First-principles data

compound & space group & case & functional & remark & magnetic moment [μB per atom] & experimental value \\
\hline
MnS$_2$ & #164 & atomically thin sheet, 1 layer & rVV10 & - & 0.98 & - \\
GdNbO4 & P2/c & (010) surface, 10.9 Å film & HSE & - & 1.17 & - \\
MnCo$_2$PdNi$_4$ & #115 & - & r²SCAN & - & 1.30 & - \\
HfFe$_4$Ge$_6$ (001) & #121 & 4.3 Å film & DFT-LDA & - & 0.85 & - \\
MoGe2O6 & C2/c & (001) surface, 10.6 Å film & r²SCAN & - & 0.11 & - \\
ErAgTe$_2$ & #113 & - & r²SCAN & - & 0.74 & - \\
Cs2NaMnH6 & P-3m1 & - & r2SCAN+rVV10 & - & 0.20 & - \\
Mn$_3$Co$_3$Si$_2$ (11$\bar{2}$0) & #160 & 9.8 Å film & GGA-PBEsol & doubtful: the cells may be in different spin or electronic states, so their differences needn't come from the stated change & 0.81 & - \\
MoInO$_4$ (010) & #65 & 6.8 Å film & PBEsol+U+SOC & - & 0.16 & - \\
PrMn2Ge2 & I4/mmm & - & mBEEF & - & 1.75 & saturation moment per atom 0.78 μB (ThCr2Si2 type, powder, 4.2 K, at 20 kOe, Faraday method) \\
Zr$_3$As$_2$ & - & thin (001)-oriented layer, about 10 Å thick, with Ti for the outermost Zr & GGA-PBEsol & - & 0.06 & - \\
CrPd$_3$Cu$_3$ (0001) & #176 & 11.0 Å film & r²SCAN & not the ground state & 0.60 & - \\